First-principles data

According to r2SCAN+U, Bi2NiMnO6 (bismuth nickel manganese oxide) [C2/c] has a K0 of 137 GPa.
According to r2SCAN+U, Ba3SrMo4O16 [P-4] has a K0 of 65 GPa.